Ba3WO6 [P-1], holes by r²SCAN + SOC -> Seebeck coefficient at 600 K and a carrier concentration of 1e+18 cm⁻³ 772 μV/K, Seebeck coefficient at 600 K and a carrier concentration of 1e+19 cm⁻³ 573 μV/K, Seebeck coefficient at 600 K and a carrier concentration of 1e+20 cm⁻³ 375 μV/K, Seebeck coefficient at 600 K and a carrier concentration of 1e+21 cm⁻³ 175 μV/K
ScGaO3 [C2/c, No. 15], electrons by r²SCAN + SOC -> Seebeck coefficient at 600 K and a carrier concentration of 1e+18 cm⁻³ -513 μV/K, Seebeck coefficient at 600 K and a carrier concentration of 1e+19 cm⁻³ -318 μV/K, Seebeck coefficient at 600 K and a carrier concentration of 1e+20 cm⁻³ -147 μV/K, Seebeck coefficient at 600 K and a carrier concentration of 1e+21 cm⁻³ -81 μV/K
CaAlTaO5 [C2/c, No. 15], holes by r²SCAN + SOC -> Seebeck coefficient at 600 K and a carrier concentration of 1e+18 cm⁻³ 777 μV/K, Seebeck coefficient at 600 K and a carrier concentration of 1e+19 cm⁻³ 579 μV/K, Seebeck coefficient at 600 K and a carrier concentration of 1e+20 cm⁻³ 381 μV/K, Seebeck coefficient at 600 K and a carrier concentration of 1e+21 cm⁻³ 190 μV/K
Ba2Hf3O8 [C2/m], holes by HSE06 + SOC -> Seebeck coefficient at 600 K and a carrier concentration of 1e+18 cm⁻³ 818 μV/K, Seebeck coefficient at 600 K and a carrier concentration of 1e+19 cm⁻³ 619 μV/K, Seebeck coefficient at 600 K and a carrier concentration of 1e+20 cm⁻³ 421 μV/K, Seebeck coefficient at 600 K and a carrier concentration of 1e+21 cm⁻³ 222 μV/K
BaMg2Si2O7 [C2/c], holes by r²SCAN + SOC (remark: The holes are so heavy that they may hop rather than move in bands, which the calculation assumes) -> Seebeck coefficient at 600 K and a carrier concentration of 1e+18 cm⁻³ 808 μV/K, Seebeck coefficient at 600 K and a carrier concentration of 1e+19 cm⁻³ 609 μV/K, Seebeck coefficient at 600 K and a carrier concentration of 1e+20 cm⁻³ 411 μV/K, Seebeck coefficient at 600 K and a carrier concentration of 1e+21 cm⁻³ 216 μV/K
pyrochlore La2Sn2O7, holes by HSE06 + SOC -> Seebeck coefficient at 600 K and a carrier concentration of 1e+18 cm⁻³ 762 μV/K, Seebeck coefficient at 600 K and a carrier concentration of 1e+19 cm⁻³ 564 μV/K, Seebeck coefficient at 600 K and a carrier concentration of 1e+20 cm⁻³ 367 μV/K, Seebeck coefficient at 600 K and a carrier concentration of 1e+21 cm⁻³ 175 μV/K
Ca6ZrO8 [Fm-3m], holes by r²SCAN + SOC (remark: The holes are so heavy that they may hop rather than move in bands, which the calculation assumes) -> Seebeck coefficient at 600 K and a carrier concentration of 1e+18 cm⁻³ 854 μV/K, Seebeck coefficient at 600 K and a carrier concentration of 1e+19 cm⁻³ 656 μV/K, Seebeck coefficient at 600 K and a carrier concentration of 1e+20 cm⁻³ 457 μV/K, Seebeck coefficient at 600 K and a carrier concentration of 1e+21 cm⁻³ 259 μV/K
Li5SbO5 [C2/m, No. 12], holes by r²SCAN + SOC -> Seebeck coefficient at 600 K and a carrier concentration of 1e+18 cm⁻³ 827 μV/K, Seebeck coefficient at 600 K and a carrier concentration of 1e+19 cm⁻³ 629 μV/K, Seebeck coefficient at 600 K and a carrier concentration of 1e+20 cm⁻³ 431 μV/K, Seebeck coefficient at 600 K and a carrier concentration of 1e+21 cm⁻³ 240 μV/K
α-NaVO3, electrons by r²SCAN + SOC (remark: The electrons are so heavy that they may hop rather than move in bands, which the calculation assumes) -> Seebeck coefficient at 600 K and a carrier concentration of 1e+18 cm⁻³ -892 μV/K, Seebeck coefficient at 600 K and a carrier concentration of 1e+19 cm⁻³ -694 μV/K, Seebeck coefficient at 600 K and a carrier concentration of 1e+20 cm⁻³ -495 μV/K, Seebeck coefficient at 600 K and a carrier concentration of 1e+21 cm⁻³ -295 μV/K
C14H24Ag2F4O4S4 [P-1, No. 2], electrons by HSE06 + SOC (remark: The electrons are so heavy that they may hop rather than move in bands, which the calculation assumes) -> Seebeck coefficient at 600 K and a carrier concentration of 1e+18 cm⁻³ -709 μV/K, Seebeck coefficient at 600 K and a carrier concentration of 1e+19 cm⁻³ -510 μV/K, Seebeck coefficient at 600 K and a carrier concentration of 1e+20 cm⁻³ -311 μV/K, Seebeck coefficient at 600 K and a carrier concentration of 1e+21 cm⁻³ -99 μV/K
Bi14O16(SeO4)5 [C2, No. 5], holes by HSE06 (remark: The holes are so heavy that they may hop rather than move in bands, which the calculation assumes) -> Seebeck coefficient at 600 K and a carrier concentration of 1e+18 cm⁻³ 774 μV/K, Seebeck coefficient at 600 K and a carrier concentration of 1e+19 cm⁻³ 576 μV/K, Seebeck coefficient at 600 K and a carrier concentration of 1e+20 cm⁻³ 377 μV/K, Seebeck coefficient at 600 K and a carrier concentration of 1e+21 cm⁻³ 180 μV/K
MgTiTeO6 [P-31c, No. 163], holes by HSE06 + SOC -> Seebeck coefficient at 600 K and a carrier concentration of 1e+18 cm⁻³ 861 μV/K, Seebeck coefficient at 600 K and a carrier concentration of 1e+19 cm⁻³ 662 μV/K, Seebeck coefficient at 600 K and a carrier concentration of 1e+20 cm⁻³ 464 μV/K, Seebeck coefficient at 600 K and a carrier concentration of 1e+21 cm⁻³ 268 μV/K